NaRe3O2N4 (C2/c) was studied in DFT-r2SCAN, where its volume equals 12.7 Å³ per atom. Within rev-vdW-DF2, Cs3ScBr6 (R-3) is found to have a volume of 40.7 Å³ per atom.